| Formula | System | Theory | Remark | Core-level C 1s binding energy (from the vacuum level of the adsorbate-free surface, calibrated to one measured line) [eV] |
|---|---|---|---|---|
| am-SiO<sub>2</sub> with a surface OH concentration of 4.1 per nm² | C atom (in C4H13N2Si; bonded to 3 H and N; one of 4 alike) of the adsorbed product of the step O-H* + SiH(NMe2)3 → O-SiH(NMe2)2* + HNMe2, adsorbate coverage of 0.69 per nm² | r²SCAN ΔSCF on r²SCAN+rVV10 geometries | its lab check passed, but had no case like this; one small patch, and a learned potential made the glass; the surface is metastable, as it has a lower form; the product may have lower forms | 291.30 |